Simulation summary

When orthorhombic TiNbWRu (space group Pmmm) is calculated with AM05, the DOS within ~0.4 eV of EF is 0.629 states/eV per atom.
When rutile IrO₂ is calculated with GGA-PBEsol, the DOS within ~0.4 eV of EF is 0.471 states/eV per atom.
When orthorhombic Cd₂YAg (space group Imm2) is calculated with GGA-PBEsol, the DOS within ~0.4 eV of EF is 0.421 states/eV per atom, the isotropic shear modulus μ (Hill approximation) is 26.18 GPa, the VRH Young's modulus is 70.71 GPa, the Poisson's ratio (Hill) is 0.351, the longitudinal wave velocity of the polycrystalline aggregate is 3.686 km s⁻¹ and the isotropic aggregate VS is 1.768 km s⁻¹.
We ran HSE on a neutral Ga vacancy (next to 1 Ga and 1 Pt) in Y3PtGa3 (space group P-1) (28-atom cell) and found that its DOS within ~0.4 eV of EF is 0.507 states/eV per atom.
When MgMnNi2N (space group P4/mmm) is calculated with PBEsol+SOC, the DOS within ~0.4 eV of EF is 0.804 states/eV per atom, the highest spin moment of any atom is 2.712 μB and the maximum on-site orbital magnetic moment (absolute value) is 0.023 μB.
We ran GGA-PBEsol on the Oᵢ⁰ defect in tetragonal MgY₂Sn₉ (space group P4/mmm) (cell size N_atoms = 24) and found that its DOS within ~0.4 eV of EF is 0.467 states/eV per atom.
We ran TM on Ti4SnTe8 (space group I-4m2) and found that its DOS within ~0.4 eV of EF is 0.627 states/eV per atom, its spin polarisation in the vicinity of the Fermi level is 57.80 % and its highest spin moment of any atom is 0.704 μB.
We ran HSE06+D3(BJ) on the Ta_Nb defect in 1T-NbS₂ (substituted fraction x = 1/9) and found that its DOS within ~0.4 eV of EF is 0.387 states/eV per atom.
We ran DFT-LDA on hexagonal CuTiGe (space group P6₃mc) and found that its DOS within ~0.4 eV of EF is 0.550 states/eV per atom.
When a neutral Ta vacancy in Ti4TaGe3 (space group I4/mcm) (32-atom cell) is calculated with r²SCAN+SOC, the DOS within ~0.4 eV of EF is 0.783 states/eV per atom.
When monoclinic BaPt₃ (space group C2/m) is calculated with HSE, the DOS within ~0.4 eV of EF is 0.425 states/eV per atom.
When the Cᵢ⁰ defect in trigonal Ni₂H (space group P3̄m1) (cell size N_atoms = 27) is calculated with HSE, the DOS within ~0.4 eV of EF is 0.296 states/eV per atom, the spin polarisation in the vicinity of the Fermi level is -28.15 %, the total spin moment ms of the cell is 7.19 μB and the highest spin moment of any atom is 0.726 μB.